Calculated properties

Q: What does r2SCAN meta-GGA give for orthorhombic NdYbS₃ (Cmcm) (remark: 4f moments left out)?
A: The volume dependence of the magnetic moment, ∂ln m/∂ln V is -0.42 and the hydrostatic bulk modulus is 75.7 GPa.